Calculated properties

formula & space group & case & functional & result & measured \\
\hline
C5 Ge1 Si4 & No. 160 & - & SevenNet-l3i5 (machine-learned potential) & E$_f$ -0.12 eV per atom & - \\
Ca1 H4 O4 Zn1 & - & free-standing 2D crystal, +1% biaxial strain in its plane & rev-vdW-DF2 & VBM depth below vacuum 4.42 eV & - \\
wurtzite indium(III) arsenide & No. 186 & - & r2SCAN meta-GGA & C44 23.02 GPa; Hill-averaged Poisson ratio 0.288; empirical-model Hv 4.276 GPa; longitudinal wave velocity of the polycrystalline aggregate 4.146 km s⁻¹; transverse wave speed c$_T$ in a polycrystalline solid 2.264 km s⁻¹; elastic Debye temperature θ$_D$ 246.0 K & InAs (F-43m): Poisson's ratio = 0.3, Knoop hardness = 380 kgf/mm² (25 g load, orientation-dependent), longitudinal speed of sound = 4.28 km/s, transverse speed of sound = 2.35 km/s, Debye temperature = 249 K (bulk value) \\
S3 Se1 W1 Zr1 & No. 156 & +2.4% biaxial strain in the (0001) plane, other dimensions held & r2SCAN+D3(BJ) & ⟨d$_{NN}$⟩ 2.533 Å; shortest Se nearest-neighbour distance 2.582 Å; longest Se bond length in the first coordination shell 2.582 Å & - \\